niobium gallium bromide (NbGaBr₆) (space group R-3, No. 148) | PET-MAD-S 1.6 (machine-learned potential) | elastic tensor component C44 7.03 GPa | Poisson's ratio (Hill) 0.240 | isotropic aggregate VP 2.069 km/s | shear sound speed (polycrystalline) 1.210 km/s | Debye temperature from elastic wave velocities 126.5 K
B2 Ga1 N2 P1 (space group I-4m2, No. 119), -1.5% biaxial strain in the (110) plane, other dimensions held | SevenNet-0 (machine-learned potential) (remark: doubtful: it relaxed to a cell whose proportions differ from the given one's by over 8%) | total energy per atom referenced to zero strain 5.133 meV atom⁻¹ | average in-plane stress (tensile positive) -5.879 GPa
Ba4P2O (space group Cmce) | HSE06 | a-axis length 7.155 angstrom | b lattice parameter 16.60 angstrom | c-axis length 7.471 angstrom | density ρ 4.695 g/cm^3 | avg. NN distance rNN 2.875 angstrom | average distance d_avg from O to the 6 nearest atoms 2.727 angstrom
copper mercury gallium selenide (CuHg₂GaSe₄) (space group I-42m, No. 121) | PET-OMAD-S (machine-learned potential) | lowest zone-center optical phonon frequency (negative if imaginary) 29.25 cm⁻¹ | orientation-averaged phonon thermal conductivity at 300 K 1.138 W/(m·K) | lattice thermal conductivity perpendicular to the c axis at 300 K 1.298 W/(m·K) | phonon thermal conductivity along the c-axis at 300 K 0.819 W/(m·K) | Tr(κL)/3 at 300 K with zero isotopic mass variance 1.144 W/(m·K)
As2 Mg1 Na1 Rb1 Zn1 (space group Pmm2, No. 25) | BLYP | theoretical energy gap 0.2 eV
BaTe3 (space group C2/m) | r²SCAN | average first-shell bond length around the Te site 2.997 angstrom
strontium cadmium oxide (SrCd₂O₃) (space group Immm, No. 71) | RPA@r²SCAN | enthalpy of formation -1.8 eV atom⁻¹
AlGa2NO7 (space group Cm) | r²SCAN+D3(BJ) | theoretical minimum vertical band gap 3.154 eV